Calculated properties

| crystal | symmetry | system | functional | remark | result |
|---|---|---|---|---|---|
| Mg$_{2}$MnPN$_{4}$ | Fmm2 | - | DFT-HSE06 | - | energy of formation -0.72 eV per atom |
| Ni$_{2}$InCuSn$_{4}$ | P-3m1 | lattice fixed to that of Ni$_{2}$PdCuSn$_{4}$ | DFT-HSE06 | - | calculated band gap 0.00 eV |
| InBi | P-6m2 | -1% uniaxial strain parallel to [0001] | DFT-PBEsol | - | calculated band gap 0.00 eV |
| MgGeIn$_{2}$O$_{5}$ | P3m1 | - | r2SCAN+rVV10 | - | onset of strong absorption (10 per μm) 3.072 eV; reflectance at 589 nm 18.41 %; refractive index at 589 nm 2.494; extinction coefficient at 589 nm 0.143; refractive index at 193 nm 1.813; extinction coefficient at 193 nm 1.109 |
| Sr$_{2}$FeO$_{3}$H | Immm | - | DFT-r2SCAN | - | bulk modulus 107 GPa |
| Pb2CdSnTe4 | Imm2 | - | DFT-r2SCAN | - | energy relative to the P4mm order with 29% unlike pairs -1.351 meV/atom |
| Ti$_{2}$MnFe | Pm-3m | - | DFT-PBEsol | - | calculated band gap 0.00 eV |
| Sc$_{2}$AlNbO$_{7}$ | C2/m | C2/m atomic arrangement with 100% mixed pairs | DFT-r2SCAN | - | onset of strong absorption (10 per μm) 4.798 eV; reflectance at 589 nm 11.49 %; refractive index at 589 nm 2.025; extinction coefficient at 589 nm 0.000; refractive index at 193 nm 2.361; extinction coefficient at 193 nm 0.925 |
| GeGa2Se4 | - | sheet | r2SCAN+rVV10 | - | mean distance to the nearest neighbour 2.546 Å; height between the outermost atoms 9.543 Å; lattice constant a 3.736 Å; mean distance from the Ga site to its 6 nearest neighbours 2.636 Å |
| SrPtGa$_{6}$ | P4/mmm | - | DFT-r2SCAN | - | energy of formation -0.56 eV per atom |
| ordered HfSi$_{0.5}$Ge$_{0.5}$ | Pmmm | - | DFT-PBEsol | - | energy of formation -0.53 eV per atom |
| NbSi5C6 | P-4m2 | - | DFT-PBEsol | - | elastic constant C33 362.3 GPa; elastic constant C44 119.6 GPa; Poisson's ratio (Hill average) 0.270; longitudinal speed of sound in a polycrystal 9.775 km/s; transverse speed of sound in a polycrystal 5.488 km/s; elastic Debye temperature 818.6 K |
| ordered Cd$_{0.5}$Mg$_{0.5}$Se | Cmc2$_{1}$ | - | DFT-r2SCAN | - | energy of formation -1.03 eV per atom |
| MnFeAu4Pd3 | P-1 | P-1 order with 67% unlike pairs | DFT-HSE06 | doubtful: it includes the strain energy of another functional's geometry | energy of formation -0.32 eV per atom |
| NiNb | Pm-3m | - | MACE-MPA-0 (machine-learned potential) | without LO-TO splitting | top optical phonon 127 cm⁻¹ |
| Ag$_{2}$ScGaS$_{4}$ | I-42m | - | evGW0@r2SCAN | - | calculated smallest direct gap 2.961 eV |